Simulation summary

Within ωB97M-V//ωB97X-D3(BJ), the gas-phase dissociation AlCl3(NHMe2)⁺ (in loosely held pieces) → AlCl2(NHMe2)⁺ + Cl (remark: not checked against measurements) is found to have a dissociation energy at 0 K of 1.60 eV.

the gas-phase dissociation Hf(OMe)3⁺ → Hf(OMe)2⁺ + OCH3 was studied in ωB97M-V//ωB97X-D3(BJ) (remark: not checked against measurements), where its dissociation energy at 0 K equals 5.10 eV.

the gas-phase dissociation ZrCl4(NMe3)⁺ (in loosely held pieces) → ZrCl3(NMe3)⁺ + Cl was studied in ωB97M-V//ωB97X-D3(BJ) (remark: not checked against measurements), where its dissociation energy at 0 K equals 2.01 eV.

the gas-phase dissociation ZnEt(OtBu)⁺ → ZnEt⁺ + OtBu was studied in ωB97M-V//ωB97X-D3(BJ) (remark: not checked against measurements), where its dissociation energy at 0 K equals 2.13 eV.

the dissociation of MoS3⁻ into MoS2⁻ and S in the gas phase was studied in ωB97M-V//ωB97X-D3(BJ) (remark: not checked against measurements; unsure, as CCSD(T) disagrees), where its dissociation energy at 0 K equals 5.00 eV.

the gas-phase dissociation iPr⁻ → C3H6 + H⁻ (parent molecule: isopropyl radical) was studied in ωB97M-V//ωB97X-D3(BJ) (remark: not checked against measurements; more diffuse functions might bind the anion more; the ion is at best metastable), where its dissociation energy at 0 K equals 0.49 eV.

Within ωB97M-V//ωB97X-D3(BJ), the gas-phase dissociation GaMe(NH2)⁺ → Ga(NH2)⁺ + CH3 (remark: not checked against measurements) is found to have a dissociation energy at 0 K of 3.33 eV.

Within ωB97M-V//ωB97X-D3(BJ), the gas-phase dissociation GeMe⁺ → Ge + CH3⁺ (remark: not checked against measurements; an atom's spin-orbit lowering may be too small) is found to have a dissociation energy at 0 K of 5.45 eV.

Within ωB97M-V//ωB97X-D3(BJ), the gas-phase dissociation TiCp(OMe)2⁻ → TiCp(OMe) + OCH3⁻ (remark: not checked against measurements; a ground state's spin is unsure; more diffuse functions might bind the anion more; the ion is at best metastable) is found to have a dissociation energy at 0 K of 2.83 eV.

Within ωB97M-V//ωB97X-D3(BJ), the gas-phase dissociation ScCl3(C2H4)⁺ (rearranged) → ScCl3 + C2H4⁺ (remark: not checked against measurements) is found to have a dissociation energy at 0 K of 0.80 eV.

Within ωB97M-V//ωB97X-D3(BJ), the gas-phase dissociation Si(nPr)F3⁺ → Si(nPr)F2⁺ + F (remark: not checked against measurements) is found to have a dissociation energy at 0 K of 3.50 eV.

Within ωB97M-V//ωB97X-D3(BJ), the Ga(NH2)⁺ + H dissociation pathway of isolated GaH(NH2)⁺ (remark: not checked against measurements) is found to have a dissociation energy at 0 K of 3.00 eV.

the gas-phase dissociation InMe(NEtMe)⁻ → InMe⁻ + NEtMe was studied in ωB97M-V//ωB97X-D3(BJ) (remark: not checked against measurements), where its dissociation energy at 0 K equals 2.52 eV.

the dissociation of RhBr2⁻ into RhBr⁻ and Br in the gas phase was studied in ωB97M-V//ωB97X-D3(BJ) (remark: not checked against measurements), where its dissociation energy at 0 K equals 4.34 eV.

Within ωB97M-V//ωB97X-D3(BJ), the gas-phase dissociation Ag(C2H4)⁻ (in loosely held pieces) → Ag⁻ + C2H4 (remark: not checked against measurements) is found to have a dissociation energy at 0 K of 0.11 eV.

Within ωB97M-V//ωB97X-D3(BJ), the gas-phase dissociation InMe2(dmae)⁻ (rearranged) → InMe(dmae) + CH3⁻ (dmae: 2-dimethylaminoethoxo) (remark: not checked against measurements; the ion is at best metastable; a dipole-bound anion wouldn't show in this basis) is found to have a dissociation energy at 0 K of 2.61 eV.